crystal & system & method & remark & result \\
\hline
α-cristobalite SiO2(101) with 4.9 single silanols per nm² & band of the O-H stretch of OH bonded to Hf and Si (one mode per cell) at the reacting site before the step Hf-O-H* + SiH(NMe2)3 → Hf-O-SiH(NMe2)2* + HNMe2 (earlier: HfCl4 binds at O-H and loses Cl as HCl, then H2O replaces the grafted group's Cl with OH, releasing HCl (three times)), 1.6 nm² cell & r2SCAN+rVV10 & not checked against measurements & infrared intensity (per cell, field normal to the surface) 14 km/mol \\
clean Si(001)-(2×1) surface & band of the bend of SiH bonded to Ge and two Si (2 modes per cell) at the reacting site after the step Ge2H6(g) → Ge2H5* + H* (at the two atoms of one dimer (bare Si and bare Ge)), 2.4 nm² cell & PBEsol & not checked against measurements; the product may have lower forms & infrared intensity (per cell, field normal to the surface) 0.1 km/mol \\
amorphous InGaZnO4 with 6.9 OH/nm² & band of the O-H stretch of weakly hydrogen-bonded OH bonded to Ga and In (one mode per cell) at the reacting site after the step O-SiH2(NEt2)* + H2O → O-SiH2(OH)* + HNEt2 (earlier: SiH2(NEt2)2 binds at O-H and loses NEt2 as HNEt2), 1.2 nm² cell & r2SCAN+rVV10 & not checked against measurements; one small patch, and a learned potential made the glass; the product may have lower forms & infrared intensity (per cell, field normal to the surface) 35 km/mol \\
bare Ir(111) & band of the C-H stretch of CH3 bonded to C (the higher in wavenumber of 2 such; one mode per cell) at the reacting site after the step Pt(MeCp)Me3 → Pt(MeCp)Me2* + Me*, 1.0 nm² cell & r2SCAN+rVV10 & not checked against measurements; other bonds also changed, which the equation doesn't show; the product may have lower forms & infrared intensity (per cell, field normal to the surface) 4.0 km/mol \\
β-Si3N4(0001) covered with NH2 (6.0 nm⁻²) and NH (6.0 nm⁻²) & band of the bend of NH bonded to Hf and Si (mixed with the motion of the slab's own bonds; one mode per cell) at the reacting site before the step N-Hf(NH2)(NMe2)2* + NH3 → N-Hf(NH2)2(NMe2)* + HNMe2 (earlier: Hf(NMe2)4 binds at N-H and loses NMe2 as HNMe2, then NH3 replaces the grafted group's NMe2 with NH2, releasing HNMe2), 1.5 nm² cell & rev-vdW-DF2 & not checked against measurements & infrared intensity (per cell, field normal to the surface) 130 km/mol \\
fluorinated α-Al2O3(1-102), with 8.2 terminal F and 8.2 bridging F per nm² & band of the Al-F stretch of F bonded to Al (the higher in wavenumber of 2 such; one mode per cell), 1.2 nm² cell & PBEsol & not checked against measurements; rough, from few k-points & infrared intensity (per cell, summed over both in-plane directions) 4.6 km/mol \\
OH-covered monoclinic HfO2(-111) (2.3 terminal OH nm⁻², 2.3 bridging OH nm⁻²) & band of the antisymmetric Ga-C stretch of CH2 bonded to C and Ga (one mode per cell) at the reacting site after the step O-H* + GaEt3 → O-GaEt2* + C2H6, 1.3 nm² cell & r2SCAN+rVV10 & not checked against measurements; the product may have lower forms & infrared intensity (per cell, field normal to the surface) 2.7 km/mol \\